| Formula | Symmetry | Functional | Result |
|---|---|---|---|
| trigonal YC6Te2 | P-3m1 | r²SCAN+rVV10 | density 4.11 g/cm³; cohesive energy 6.54 eV/atom; states at Fermi level 0.38 per eV per atom |
| monoclinic BeLiBO3 | Cc | DFT-r2SCAN | density 2.91 g/cm³; energy above competing phases -3 meV/atom; cohesive energy 6.05 eV/atom |
| Eu4Sb2O | I4/mmm | DFT-r2SCAN | density 7.21 g/cm³; energy above competing phases -52 meV/atom; cohesive energy 4.19 eV/atom; states at Fermi level 0.07 per eV per atom |
| tetragonal CoFe2P | I-4 | DFT-r2SCAN | density 7.49 g/cm³; energy above competing phases 70 meV/atom; cohesive energy 4.63 eV/atom; states at Fermi level 0.63 per eV per atom |